First-principles data

- AlH(CH3) on the Al/Ir-terminated (110) surface of IrAl at an initial CH2CHCH2 coverage of 2.9 nm⁻², 1.02 nm² cell: rev-vdW-DF2 (remark: a bond is so stretched that an adsorbate may be little more than its pieces) d_min(Al–Ir), adsorbate Al to surface Ir 2.38 Å, shortest bond from adsorbate Al to surface Al 2.93 Å, d_min(H–Ir), adsorbate H to surface Ir 1.64 Å, Al–C bond distance in the adsorbate 1.96 Å, C–H bond distance in the adsorbate 1.10 Å